Relaxed structures from a DFT study of interstitial H in amorphous SnO2

They can include metastable forms and reference structures, such as a clean host or a free molecule. Learned potentials proposed many of the starting structures, and made any amorphous part.

A periodic cell (HO104Sn52, charge -1), relaxed in HSE06:
157
Lattice="12.6788 0 0 0 12.6788 0 0 0 12.6788" pbc="T T T"
O 4.573 5.688 0.06
O 8.745 4.701 0.325
O 10.549 7.878 0.252
O 0.966 10.577 0.374
Sn 2.222 1.461 0.51
O 10.818 2.68 0.749
Sn 4.14 3.989 0.814
Sn 1.814 9.055 1.263
O 9.061 11.773 1.348
O 11.596 5.707 1.426
O 0.207 7.872 1.419
O 6.091 10.866 1.418
O 8.268 9.094 1.506
Sn 4.202 11.715 1.49
Sn 10.113 4.411 1.614
O 6.798 6.69 1.558
O 3.661 9.815 1.59
O 12.253 12.554 1.606
O 0.808 2.59 1.666
Sn 0.797 4.611 1.661
Sn 6.276 8.848 1.682
O 2.358 12.644 1.841
O 5.431 0.549 1.941
O 3.584 2.377 1.859
O 2.747 4.993 1.966
Sn 7.293 12.515 1.98
Sn 11.73 1.713 2.342
O 5.657 3.908 2.322
O 8.628 4.335 2.927
O 2.672 7.883 2.909
Sn 9.315 10.123 2.924
O 11.525 3.692 2.971
O 7.263 1.672 3.112
Sn 5.217 2.122 3.11
Sn 6.81 5.37 3.114
Sn 12.031 7.334 3.117
Sn 0.956 11.994 3.112
O 10.311 8.354 3.24
O 1.533 10.146 3.154
O 9.965 1.418 3.284
O 0.685 5.691 3.393
O 5.532 8.916 3.534
Sn 3.009 6.099 3.646
O 4.183 11.445 3.561
O 5.051 6.208 3.727
O 7.873 11.495 3.683
Sn 3.503 9.53 3.837
O 10.769 11.194 3.75
O 12.475 0.699 3.965
Sn 8.567 2.758 4.23
O 10.779 6.129 4.219
O 7.564 6.853 4.258
O 0.173 8.248 4.623
O 8.534 9.275 4.674
O 2.021 0.071 4.822
O 4.581 1.567 4.809
Sn 10.271 0.069 4.852
O 3.046 4.647 4.867
Sn 11.916 4.572 4.854
O 7.157 4.033 5.011
Sn 9.377 7.424 4.97
O 0.559 3.092 5.13
Sn 5.75 7.543 5.141
O 10.168 3.666 5.314
O 3.744 8.029 5.329
Sn 3.989 12.432 5.348
Sn 7.492 10.692 5.611
O 8.898 1.426 5.666
O 3.262 10.487 5.692
Sn 0.777 1.264 5.867
O 5.959 11.934 5.931
O 11.438 1.032 6.202
O 0.315 5.441 6.243
O 9.259 11.581 6.219
O 6.378 9.104 6.267
Sn 1.935 4.306 6.435
Sn 12.387 8.856 6.385
O 0.003 10.794 6.41
O 5.87 6.134 6.494
O 10.438 8.278 6.546
O 8.978 6.107 6.556
O 2.373 2.362 6.73
Sn 7.318 4.908 6.922
Sn 10.168 2.53 6.955
O 1.469 8.022 7.145
Sn 3.215 9.103 7.118
O 4.063 0.323 7.374
O 2.835 5.533 7.639
O 1.014 0.429 7.71
O 8.362 3.347 7.768
O 11.501 3.612 7.882
O 4.641 7.958 7.943
O 7.494 10.767 7.887
O 7.465 0.708 7.99
Sn 5.868 12.257 7.974
O 4.775 10.486 8.181
Sn 9.136 11.989 8.231
Sn 9.639 7.248 8.269
O 7.731 7.588 8.295
Sn 0.4 11.316 8.303
O 10.005 1.194 8.436
Sn 6.393 8.995 8.43
O 5.809 4.682 8.526
O 11.591 6.698 8.454
O 12.442 9.175 8.517
O 2.225 10.33 8.464
Sn 2.778 1.488 8.578
O 10.82 11.11 8.739
Sn 4.28 6.134 8.762
Sn 0.834 7.46 9.065
O 1.767 3.027 9.163
O 9.408 5.421 9.211
Sn 8.391 1.937 9.377
Sn 11.502 4.861 9.368
O 4.425 2.004 9.724
O 0.736 5.562 9.697
O 2.731 7.531 9.68
Sn 3.596 11.164 9.755
O 2.471 0.036 9.891
O 9.826 8.508 9.99
O 5.428 12.181 10.01
H 6.361 9.39 10.075
O 8.604 12.618 10.139
Sn 11.39 9.696 10.181
Sn 5.402 3.689 10.266
O 3.691 4.81 10.274
O 6.832 2.22 10.436
O 5.219 7.04 10.418
O 0.147 11.155 10.351
O 9.611 3.032 10.651
O 12.394 3.431 10.665
Sn 1.758 4.185 10.712
O 12.629 8.109 10.86
O 6.885 4.85 11.091
Sn 8.912 5.13 11.12
O 10.93 5.585 11.247
O 3.716 10.029 11.274
Sn 5.53 0.955 11.433
Sn 3.79 8.088 11.366
Sn 11.273 2.178 11.551
O 8.1 7.024 11.583
O 8.001 10.203 11.573
O 10.697 0.349 11.848
O 10.7 10.535 11.92
Sn 8.898 11.906 11.974
O 0.569 1.013 12.052
Sn 9.064 8.683 12.068
O 5.197 2.849 12.178
Sn 6.282 6.447 12.203
O 2.524 3.239 12.308
Sn 12.393 11.839 12.294
O 0.857 5.313 12.441
Sn 12.123 6.845 12.355
O 3.888 0.22 12.46
O 7.201 0.339 12.574
O 2.364 7.751 12.596
O 5.537 8.31 12.613
